- HfZrN2O [I4mm]: PBEsol (remark: doubtful) CBM effective mass 0.32 m_e
- MgCdO₂ (magnesium cadmium oxide) [R3m]: mBJ CBM effective mass 0.39 m_e
- KLiCdO₂ (potassium lithium cadmium oxide) [C2/m]: PBEsol CBM effective mass 0.37 m_e
- Sr₃PbTe₄ (strontium lead telluride) [Pmmm]: rev-vdW-DF2 CBM effective mass 0.17 m_e
- SrMnF6 [R-3m]: PBEsol CBM effective mass 4.66 m_e
- Li₄AuCl₃ (lithium gold chloride) [Pm3̄m]: LDA CBM effective mass 0.44 m_e
- Ge₃Pb₃S₂Se₂Te₂ [Cm]: PBEsol (remark: doubtful) CBM effective mass 0.16 m_e
- Mg2Zn3S2Te3 [R3m]: r²SCAN CBM effective mass 0.23 m_e
- Mg₅SSe₃Te [R3m]: r2SCAN+rVV10 CBM effective mass 0.23 m_e
- STe₄Zn₅ [Imm2]: SCAN+rVV10 (remark: doubtful: the cell isn't fully relaxed) CBM effective mass 0.13 m_e
- Sr3PBr3 [Pm-3m]: PBEsol CBM effective mass 0.38 m_e
- HgBiOSe [C2]: r²SCAN CBM effective mass 0.32 m_e
- BaCaCdO3 [Cmcm]: LDA CBM effective mass 0.40 m_e
- potassium hexaiodotellurate(IV) [Fm3̄m]: r2SCAN+D3(BJ)-ATM CBM effective mass 0.26 m_e
- NaAg₄Br₅ (sodium silver bromide) [I4/mmm]: EV93 CBM effective mass 0.26 m_e
- GeLaO₅Sc [C2/c]: rVV10 CBM effective mass 0.49 m_e
- ScIn₂AlN₄ (scandium indium aluminum nitride) [C2/m]: PBEsol CBM effective mass 0.19 m_e
- As₄Mg₂PbSi [I4̄]: LDA CBM effective mass 0.08 m_e
- PbBi₂O₄ (lead bismuth oxide) [R3̄m]: rVV10 CBM effective mass 1.97 m_e
- Sn5S2Te3 [Cm]: TPSS (remark: doubtful: the gap is so narrow that the bands may be inverted) CBM effective mass 0.16 m_e
- MgPbSe2 [P-3m1]: PBEsol CBM effective mass 0.26 m_e
- Br₂HgI₂Zr₂ [C2/m]: PBEsol (remark: doubtful) CBM effective mass 0.53 m_e
- C₈PbSi₇ [R3m]: GFN1-xTB (tight binding) CBM effective mass 0.64 m_e
- Cd₃PbSSe₃ [Cm]: LAK CBM effective mass 0.69 m_e